DFT results

Calculations on AlIn$_{4}$AgTe$_{8}$ (space group P$\bar{4}$2m, No. 111) with LAK yield a calculated largest energy gap near the Fermi level of 0.751 eV and a calculated ε(lowest unoccupied) − ε(highest occupied) of 0.751 eV.
Calculations on a Ge$_{N}$ center in cadmium cyanamide (space group R$\bar{3}$m, No. 166) (on 1 of 16 sublattice sites) with DFT-HSE06 yield a calculated largest energy gap near the Fermi level of 1.399 eV, a calculated ε(lowest unoccupied) − ε(highest occupied) of 0.000 eV, a total magnetization of the cell of 1 μ_B and a largest atomic spin magnetic moment of 0.263 μ_B.
Calculations on a F$_{O}$ center (site 1 of 4) in Ti$_{2}$HfMgO$_{7}$ (space group C2, No. 5) (on 1 of 21 sublattice sites) with DFT-HSE06 yield a calculated largest energy gap near the Fermi level of 3.595 eV, a calculated ε(lowest unoccupied) − ε(highest occupied) of 1.907 eV, a total magnetization of the cell of 1 μ_B and a largest atomic spin magnetic moment of 0.668 μ_B.
With B3LYP, we obtain for ZrLi$_{2}$Cs$_{2}$Se$_{4}$ (space group C222, No. 21) a calculated largest energy gap near the Fermi level of 3.863 eV and a calculated ε(lowest unoccupied) − ε(highest occupied) of 3.863 eV.